Calculated properties

Calculations on Zn on the Al site at the 180° domain boundary on the (10-10) plane in wurtzite AlN (the zigzag inversion boundary IDB*, charge -1, one defect per 93 Å² of wall, wall moving held flat) with r2SCAN+rVV10 (remark: not checked against measurements; uncorrected for its images' field, which can attract the wall) yield a barrier for the wall to step through the defect (easier direction) of 3.018 eV, a barrier for the wall to step through the defect (harder direction) of 3.249 eV, a highest overall climb for the wall to pass the defect (easier direction) of 3.249 eV and a highest overall climb for the wall to pass the defect (harder direction) of 3.258 eV.
With r2SCAN, we obtain for the Mo interstitial (Mo_i) in anatase titanium dioxide (space group I4_1/amd) (remark: this charge state isn't settled) a Bader charge of the Mo atom (defect charge +4) of 2.25 e and a Bader charge of the Mo atom (defect charge +2) of 1.79 e.
Calculations on a Mg–F defect pair (Mg_Zn–F_i) in monoclinic IGZO (space group P2/m) (Ga and Zn ordered in rows, charge 0, spin 1/2, about C1 symmetry, nucleus: Mg with 1 F at 1.88 Å and 5 O at 1.96 to 2.18 Å, part of the defect, 2.18 Å from the atom with the most spin) with r2SCAN on HSE06 geometries (remark: a lower, rearranged state exists) yield a quadrupole coupling eQVzz/h of ²⁵Mg of -10.8 MHz and a net spin on the atom (in its Voronoi cell) of 0.002 electrons.
With RPBE//rev-vdW-DF2, we obtain for the reaction SiHCH3* → CH3* + SiH* on Si-terminated Mo3Si(110) (remark: not checked against measurements) a reaction energy (each species adsorbed separately) of 0.41 eV.
Calculations on a single In adatom on Si(111), with one H on each top Si atom with transition-state theory on r2SCAN+rVV10 (remark: this method missed its lab check on barriers; a lower site between the capping atoms may have been missed) yield a rate per path of hopping in the easiest direction (25 °C) of 2.6e+10 s⁻¹.
Calculations on a Cl atom (in Cl4HMoO; bonded to Mo; one of 4 alike) of the adsorbed product of the step O-H* + MoOCl4 → O-MoCl4(OH)* on α-cristobalite SiO2(101) with 4.9 single silanols per nm² (coverage 0.61 per nm²) with r2SCAN ΔSCF on r2SCAN+rVV10 geometries (remark: not checked against measurements; the product may have lower forms) yield a core-level Cl 2p3/2 binding-energy shift (relative to Cl bonded to Mo in gaseous MoOCl4) of -1.26 eV, an initial-state part of the Cl 2p3/2 shift (relative to Cl bonded to Mo in gaseous MoOCl4) of -0.44 eV and a final-state (screening) part of the Cl 2p3/2 shift (relative to Cl bonded to Mo in gaseous MoOCl4) of -0.82 eV.
With DD-r2SCAN, we obtain for a F–Si defect pair (F_O–Si_Hf) in monoclinic hafnium oxide (in its lowest form at each charge) (remark: its two charges lie on unlike sites or axes; not checked against measurements) a transition level above valence band (0/-1) of 5.45 eV, a pressure coefficient of the transition level's height above the valence band (0/-1) of 50 meV/GPa and a pressure coefficient of the transition level's depth below the conduction band (0/-1) of -43 meV/GPa.
Calculations on AlN:Zn,Ta (16.7 and 8.33 cat%, respectively), layered hexagonal structure with the layers fixed flat (stress-free, one quasi-random Al36Zn8Ta4N48 cell) with LDA (remark: not checked against measurements) yield a lattice constant a of 3.324 Å and a lattice constant c of 4.213 Å.
With r2SCAN+rVV10 on rescaled PBEsol geometries, we obtain for the (5 3 -1) face of cubic copper (space group Fm-3m) (unreconstructed, vicinal to (110)) (remark: not checked against measurements) a work function of 4.44 eV.
With HSE06 (partly with r2SCAN force constants) + T-matrix and Boltzmann transport, we obtain for a substitutional Ru impurity at the Al site (Ru_Al) in alpha-alumina (charge -1, no free-carrier scattering, 1e20 defects/cm³, averaged over directions) (remark: the same calculation in r2SCAN missed its lab check on dopants that give free carriers; the defect's scattering is probably a little low) a lattice thermal conductivity at 200 K of 47.0 W/(m K), a lattice thermal conductivity at 400 K of 21.2 W/(m K) and a lattice thermal conductivity at 600 K of 14.4 W/(m K).
Calculations on the solute Ag on the (110) surface of Mo (space group Im-3m) (unreconstructed, with the step along [1-11], on the vicinal (5 4 -1) surface with terraces 11.5 Å wide, one Ag per 8.1 Å of step, with Ag attached to the step as an adatom) with PBEsol yield a height above the unrelaxed step edge of 0.00 Å, an offset from the unrelaxed step edge towards the lower terrace of 2.55 Å and a shortest Ag-Mo distance of 2.69 Å.
With r2SCAN, we obtain for interstitial H at the Σ5 (310)[001] symmetric tilt grain boundary in CsCl-type RuAl (one solute atom per 0.84 nm²) (remark: not checked against measurements) a Rice-Wang change in the work of separation per solute atom (negative if embrittling) (solute left where the cleavage finds it) of -0.64 eV, a change in the work of separation per area (solute left where the cleavage finds it) of -0.12 J/m² and a free-surface segregation energy from an interstitial site in bulk RuAl (negative if bound) (solute left where the cleavage finds it) of -1.10 eV.
With LDA, we obtain for Sn-doped rutile TiO2 (7 Sn replacing Ti in 8 formula units) (one quasi-random cell, stress-free) (remark: not checked against measurements) an energy relative to 0.125 rutile TiO2 + 0.875 rutile SnO2 of 43.9 meV per formula unit.
Calculations on the dissociative attachment process e + SbFBr2 → F + SbBr2⁻ in the gas phase with PBE0-D3(BJ)//ωB97X-D3(BJ) (remark: not checked against measurements; a ground state's spin is unsure) yield a thermochemical threshold energy at 0 K of 2.42 eV.
Calculations on randomly distributed Lu vacancies in cubic Al2Lu (space group Fd-3m) (5.9 per 100 lattice sites, or 18% of the Lu sites) with LDA on PBEsol geometries yield a density of states at the Fermi level of 0.51 states/(eV atom).
With optB88-vdW//r2SCAN+rVV10, we obtain for the reaction Hf(NMe2)4 → C8H23HfN4* + H* (by C-H scission; Hf(NMe2)4 = tetrakis(dimethylamido)hafnium) at a full inhibitor layer of 1,3-dimethylimidazol-2-ylidene (bound by IMe → C5H7N2* + ½ H2; 3.8 per nm²), less one molecule per cell, on bare Ru(0001) (1.57 nm² cell) (remark: not checked against measurements) a transition-state energy (relative to the separated reactants) of 0.26 eV, an activation barrier (from the adsorbed state) of 1.48 eV, a shift of the transition-state energy by the inhibitor (inhibited less uninhibited surface, each at its best site) of 2.99 eV and a reaction energy (from the separated reactants to the adsorbed products) of -0.58 eV.
Calculations on zinc blende Ga0.75Sc0.25N with O on 12.5% of the anion sites and compensating vacancies on 4.17% of the cation sites (stress-free, one quasi-random Ga34Sc12N42O6 cell) with PBEsol (remark: not checked against measurements) yield an energy relative to the wurtzite phase of 47.3 meV per formula unit.
Calculations on pseudomorphic Al on Fe(100) (1 monolayer) with r2SCAN+rVV10 yield a work function of 3.86 eV, a shortest distance from the first layer to substrate Fe of 2.46 Å, a Bader charge per atom of the first layer of 0.95 e and a magnitude of the top layer's Hirshfeld spin moment per atom of 0.00 μB.
With r2SCAN on r2SCAN+rVV10 geometries, we obtain for the reaction Si-CH3 + NH3 → Si-NH2 + CH4 of one molecule with one Si-CH3 bond in organosilicate glass (SiCOH) with CH3/Si = 2/3 (Si27C18O45H54 model) (mean over 3 typical bonds) (remark: barely checked against measurements; the glass is a bond-switching model; probably about 0.2 eV too low, to judge by coupled cluster on molecules) a transition-state energy (relative to the free gas and the empty glass) of 2.46 eV and an activation barrier (from the molecule's lowest state beside the bond) of 2.56 eV.
Calculations on interstitial H in amorphous Ga-Zn oxide (Ga:Zn = 2:1) (charge -1, as a hydroxyl whose O is bonded to Zn at 1.95 Å, Zn at 2.04 Å, Zn at 2.08 Å, with the next O 1.71 Å from H) with r2SCAN (remark: a learned potential made the glass; this method's wavenumbers just missed their lab check) yield a harmonic O-H stretch wavenumber of 3140 cm-1, a O-H bond length of 0.995 Å and a Bader charge of H of 0.63 e.
With optB88-vdW//rev-vdW-DF2, we obtain for CH3OH on the (111) surface of iridium precovered with 11.6 fluorine atoms per nm² (1.03 nm² cell) (remark: the same calculation in rev-vdW-DF2 missed its lab check on clean surfaces) an adsorption energy (negative if bound) of -2.01 eV and a change in adsorption energy from the clean surface (positive if weaker) of -1.28 eV.
With harmonic transition-state theory on r2SCAN+rVV10//rev-vdW-DF2, we obtain for the reaction MoO2Cl2* + H* → MoO2Cl* + HCl* on Mo/N-terminated β-Mo2N(001) (remark: the same calculation in rev-vdW-DF2 missed its lab check on barriers; probably too high; only an estimate, as no saddle converged) a log10 of the forward rate constant in s⁻¹ (200 °C, per site at unit coverages) of -13.3, a log10 of the forward rate constant in s⁻¹ (300 °C, per site at unit coverages) of -8.3, a log10 of the forward rate constant in s⁻¹ (400 °C, per site at unit coverages) of -4.8 and a log10 of the backward rate constant in s⁻¹ (300 °C, per site at unit coverages) of 12.1.
With ωB97X-D3(BJ), we obtain for gaseous MoCp(NO)⁺ (doublet, cation of: (cyclopentadienyl)(nitrosyl)molybdenum) a shortest Mo-C distance (center to ligand) of 2.233 Å, a longest Mo-C distance (center to ligand) of 2.338 Å, a Mo-N distance of 1.815 Å and a Cp-Mo-N angle of 122 degrees.
With harmonic transition-state theory on rev-vdW-DF2, we obtain for the MoSi2(112) surface reaction SiI4* → SiI3* + I* (tetragonal structure, Si-terminated slab, 7.3 at./nm² of preadsorbed Si) (1.24 nm² cell) (remark: this method missed its lab check on clean surfaces' barriers; the surface itself rearranges; the layer rearranges into a lower form than its reference; the search may have missed a lower arrangement of the layer) a log10 of the backward rate constant in s⁻¹ (300 °C, per site at unit coverages) of -1.3.